DFT results

Mn2P2O7 (P21/c), +1.6% (001) biaxial strain, out-of-plane dimension fixed
functional: HSE06
remark: not the ground state
net magnetic moment: 0.91 μB/atom

ZnGa2Se4 (Aem2)
functional: PET-OMat-S (machine-learned potential)
formation energy: -0.63 eV/atom

MoTa3Co8 (P3m1)
functional: PBE
density of states within about 0.4 eV of the Fermi level: 1.419 states/eV per atom

MgCd3Zn4O8 (P3m1)
functional: revPBE+D3(BJ)
hole mass (harmonic mean over directions): 0.433 m_e

HfMgZn4 (Pmma), biaxial ε∥ = +1.5%, (001) plane
functional: PET-MAD-S 1.6 (machine-learned potential)
energy relative to the unstrained cell: 3.485 meV/atom
mean in-plane stress, positive in tension: 2.266 GPa

CoCrS2Br2, sheet
functional: revPBE
net magnetic moment: 0.50 μB/atom

B20 RuGe, biaxial ε∥ = +2%, (111) plane
functional: PBEsol
volume: 14.5 Å³/atom

ordered Ga0.8Al0.2P (Imm2)
functional: PBE
volume: 20.9 Å³/atom